Calculated properties

At the DFT-HSE06 level, a Ni(Nb) center in ferroelectric NbLiO3 (R3c) (remark: less sure for a partly filled d or f shell; a charge may not be stable; an unsure finite-size correction; the host's gap is unsure; this method missed its lab check) shows a transition level (5-/3-) above Ev of 4.86 eV and a transition level (5-/3-) below Ec of 0.27 eV. According to harmonic transition-state theory on rev-vdW-DF2, the reaction CH3C(C)C(C)CH3* → 2 CH3CC* on Ru/Si-terminated CsCl-type RuSi(110) precovered with 14.4 Si per nm² (0.97 nm² cell) (remark: this method missed its lab check on clean surfaces' barriers; the surface itself rearranges; the barrier may be too low, as DFT didn't follow the whole path) has a common logarithm of the rate constant of the back reaction in s⁻¹ per site, at 300 °C and unit coverages of -1.5. At the HSE06-D3(BJ)//r2SCAN+rVV10 level, the etch step F2(g) → F (on a further Si) + F (on the site's own Si), with the surface's Ge-Si (the named bond) parted, and Ge-H formed (the first reaction of F2 near the Si-Ge back bond of (*Ge)2(*GeH)SiH) on Si0.5Ge0.5(100)-(2×1), with one H on each dimer atom (near the site: one Ge that starts bonded to Si at 2.39, Si at 2.40, Si at 2.44 and Ge at 2.45 Å, 1.22 nm² cell) (remark: not checked against measurements; one random arrangement of the alloy) shows an energy of the product state with respect to the non-interacting reactants of -5.66 eV. At the r2SCAN+rVV10 with HSE06 band edges level, a Pt(Cd) center in cadmoselite (CdSe) (with the pure elements as reservoirs) (remark: not checked against measurements) shows a defect formation energy E^f for a mid-gap Fermi level of 2.92 eV and a favoured charge state with the Fermi energy at the middle of the band gap of 0.00 e. At the rev-vdW-DF2 level, adsorbed Ti(CH3)Cl3 on the aluminum-terminated (110) surface of Al3Ti already bearing 3.6 CH3CH(CH2)CH3 per square nanometer (1.4 nm² cell) shows a net charge of the adsorbed species by Bader analysis of -0.11 e, an adsorption-induced work function change of 0.08 eV and a highest harmonic wavenumber of the adsorbate of 3020 cm⁻¹. At the harmonic transition-state theory on r2SCAN+rVV10//rev-vdW-DF2 level, the reaction Co(CH3CH(CH2)CH3)(tmeda)Cl* + H* → Co(tmeda)Cl* + CH3CH(CH3)CH3* on Al/Co-terminated CoAl(110) (tmeda: tetramethylethylenediamine) (remark: the same calculation in rev-vdW-DF2 missed its lab check on barriers; a bond is so stretched that an adsorbate may be little more than its pieces; the energy of spin polarization is rev-vdW-DF2's; the program warned about an electronic state; may be too high, as its change with spin is borrowed; the barrier may be far too high, as the path may not begin at the reactant's lowest pose; the path may not begin at the reactant's pose; the slab's lower magnetic state isn't used) shows a common logarithm of the rate constant of the forward reaction in s⁻¹ per site, at 200 °C and unit coverages of 0.1, a common logarithm of the rate constant of the forward reaction in s⁻¹ per site, at 300 °C and unit coverages of 2.4 and a common logarithm of the rate constant of the forward reaction in s⁻¹ per site, at 400 °C and unit coverages of 4.1. According to DFT-r2SCAN, an O atom (bonded to 2 In and 1 Ga; 3.00 Å from the defect) at interstitial H (charge -1; as H on metal; nearest metals Ga at 1.7 Å, In at 1.8 Å, Ga at 2.7 Å, In at 3.1 Å and Ga at 3.3 Å) in amorphous In-Ga oxide (In:Ga = 1:1) (remark: such values missed their lab check; a learned potential made the glass; usually not the lowest form at this charge; includes a lasting rearrangement of the glass) has a ¹⁷O NMR quadrupolar coupling parameter C_Q of 5.98 MHz and an EFG tensor asymmetry of 0.46. At the r2SCAN on HSE06 geometries level, interstitial W in wurtzite GaN (P63mc) (charge +2, spin 1, about Cs symmetry, nucleus: N with 4 Ga at 1.99 to 2.00 Å and 1 W at 2.54 Å, 2.54 Å from the atom with the most spin) shows a ¹⁴N nuclear quadrupole coupling constant of 0.26 MHz and an atomic spin population (Voronoi partitioning) of 0.073 electrons. At the DD-PBE0 on HSE06 geometries level, the (Zn(In)–Hf(In)) defect complex in bixbyite In2O3 (charge +1, spin 1/2, on the In site with 6 O at a mean 2.19 Å and the In site with 6 O at a mean 2.19 Å, about C1 symmetry) (remark: a lower, rearranged state exists) shows a total net spin on hafnium atoms of 0.00 electrons, a total net spin on indium atoms of -0.02 electrons, a total net spin on oxygen atoms of 1.01 electrons and a total net spin on zinc atoms of 0.01 electrons. At the B2GP-PLYP-D3(BJ)//ωB97X-D3(BJ) level, the gas-phase ion-pair formation e⁻ + LaH(iPr)2 → LaH(iPr)⁺ + iPr⁻ + e⁻ (remark: not checked against measurements) shows a thermochemical threshold at 0 K of 7.82 eV. According to ωB97M-V/C-PCM//B3LYP-D4 with no outer waters, the reaction of [MoO(OH)3(H2O)] with C4H6O6 in water to give [MoO(C4H4O6)(OH)(H2O)2] and H2O (ligand, in any protonation state: L-tartrate) (remark: not checked against measurements, and ωB97M-V/SMD's mean absolute error on binding constants is 9.3 log units) has a decimal logarithm of the equilibrium constant K at 25 °C of 5.1. At the RPBE on rescaled r2SCAN geometries level, a free-standing 1.35 nm thick (100) film of HfN (Fm-3m) (6 atomic layers, 300 K, current along [011]) (remark: not checked against measurements) shows a ballistic electrical conductance per unit transverse length of 15.7 G₀/nm, a specific ballistic conductance Gb/A of 0.889 ×10¹⁵ S/m², a Sharvin conductance per unit area relative to the bulk value of 0.786 and a conductivity relative to bulk at the same constant relaxation time of 0.727. According to r2SCAN+rVV10 + harmonic transition-state theory on rescaled r2SCAN geometries and vibrations, I(i) diffusion in OsAl intermetallic (Pm-3m) (at rest I takes a site of Al and pushes that atom out, under 1 bar of I2, as if the solution stayed dilute and no compound formed) (remark: not checked against measurements; the lowest interstitial has a host atom off its site, which may take a high barrier to reach; the small cell strains the interstitial, raising its energy; the small cell strains the saddle, raising its energy; one saddle of the network is mostly a move of host atoms, with an assumed prefactor; reaching this path from the most stable site may cost more) has a log₁₀[Φ/(atoms m⁻¹ s⁻¹)] at 100 °C of -137.9, a log₁₀[Φ/(atoms m⁻¹ s⁻¹)] at 400 °C of -68.9 and a log₁₀[Φ/(atoms m⁻¹ s⁻¹)] at 800 °C of -36.9. At the PBEsol ΔSCF on r2SCAN+rVV10 geometries level, a surface Hf atom (bonded to 6 O, and to N of the adsorbate; 1.1 Å below the adsorbate-free surface's top heavy atom) beside reacted SiMe3(NHSiMe3) (split into C3H10NSi (on Hf) and C3H9Si (on O)) on clean monoclinic HfO2(001) surface (coverage 0.95 per nm²) (remark: its lab check passed, but had no case like this; the surface is metastable, as it has a lower form; other products may be lower; less sure for a transition metal in a compound) shows a Hf 4f7/2 chemical shift referenced to the substrate's own Hf 4f7/2 line of -0.19 eV. According to DFT-r2SCAN, C bound to the Zr vacancy in zirconium boride ZrB2 (P6/mmm) (C next to 3 B, host B displaced off the lattice sites, including the vacancy's formation, C taken from CH4 with release of H2, removed Zr referred to the pure element) (remark: not checked against measurements) has a solution energy without ZPE correction of 10.00 eV and a zero-point-corrected energy of solution ΔE_sol of 9.44 eV. According to RPBE on r2SCAN geometries, Ir migration by the vacancy mechanism in TiSi2 (Fddd) (on Ti's site, paired with a vacancy of Ti, axes a < b < c, rich limits set by the pure elements or spontaneous vacancies, ignoring other compounds) (remark: the same calculation in r2SCAN missed its lab check; an upper bound; diffusion in real samples may be far faster) has an activation energy of diffusion with equilibrium vacancies, Ti-rich of 7.18 eV and an activation energy of diffusion with equilibrium vacancies, Si-rich of 5.64 eV. At the DFT-HSE06 level, N on O's site with added H near the interface of amorphous Al2O3 on ZnO(11-20) (2.3 Å into the ZnO from interface 1) (remark: one site in one model; the passivant doesn't stay bonded at the defect; this method missed its lab check) shows a Fermi-contact term A_iso for N-14, atom of highest spin density, q = +4 of 23.1 MHz. According to DFT-HSE06, W on C's site in C (Fd-3m) (charge +2, W relaxed off the site) (remark: from a small supercell, whose images affect the defect strongly) has a length of each of the 3 shortest W–C contacts, counting neighbors of W and of its unrelaxed position of 1.81 Å, a W–C bond-stretching force constant k (3 closest C among the neighbours of W and of its original site) of 42.8 eV/Å², a distance r(W–C) to the 4th nearest C (counting atoms neighbouring W or its site before relaxation) of 2.08 Å and a stretching constant k(W–C) for the 4th nearest C among atoms neighboring W or its starting site of 12.9 eV/Å². At the ωB97M-V/SMD//B3LYP-D4 level, the aqueous cleavage of the Si-H bond of Si(SiH3)3-H (a cluster model of silicon) by HF2⁻ (4 further explicit waters, etchant at 1 mol/L, associative path) (remark: this method missed its lab check) shows a ΔGRC relative to isolated reactants (T = 25 °C) of 28.5 kJ/mol, a G_rel of the 1st TS (Si–F formation with 2-fold H transfer, 25 °C, separated reactants as reference) of 70.8 kJ/mol, a free energy of the adduct intermediate relative to the isolated reactants at 25 °C of 65.0 kJ/mol, a ΔG(TS2, Si–H cleavage + H transfer) vs. separated reactants at 25 °C of 87.8 kJ/mol and a relative Gibbs energy of the post-reaction complex (25 °C, separated reactants as zero) of -31.2 kJ/mol. At the DFT-r2SCAN level, Re migration by the interstitial mechanism in ZrC (Fm-3m) shows a Bader charge on Re at the saddle point of 0.63 e, a magnetic moment of Re at the transition state of 0 Bohr magnetons, a relaxation volume at the saddle point of 26.1 Å3, a minimum Re-C distance at the transition state of 1.93 Å and a minimum Re-Zr distance at the transition state of 2.25 Å. According to r2SCAN on HSE06 geometries, a Hf(Al) center in w-AlN (charge -1, spin 1, about Cs symmetry, nucleus: Al with 4 N at 1.84 to 1.91 Å, 5.25 Å from the atom with the most spin) (remark: the ground state is unsure; the isotropic part lacks core polarization) has an isotropic ²⁷Al HFCC of 34.5 MHz and a ²⁷Al anisotropic hyperfine constant b (A∥ = a + 2b) of 1.48 MHz. According to DFT-r2SCAN, the Al_Rh-N_i pair in Rh (Fm-3m) (108-site supercell, 3.38 Å apart, sharing 3 host neighbours, N beside 6 Rh) has a shortest nitrogen-rhodium distance of 1.99 Å. At the PBE0-D3(BJ)/SMD//B3LYP-D4 level, HF attack on a SiF3-OSi(OH)3 cluster representing SiO2 with Si–O bond rupture in aqueous medium (4 further explicit waters, etchant at 1 mol/L, associative path) (remark: this method missed its lab check; in ωB97M-V/SMD it lies below a neighboring minimum, so is no barrier from that side) shows a Gibbs free energy change at 25 °C from the isolated reactants to the third transition state (transfer of hydrogen) of 4.2 kJ/mol. According to r2SCAN-D4//ωB97X-D3(BJ), the GeH3Cl···AlH(CH3)2 product complex formed by gas-phase ligand exchange between GeH4 and Al(CH3)2Cl (singlet) (remark: not checked against measurements) has a 298 K enthalpy referenced to the isolated reactants of 72.6 kJ/mol.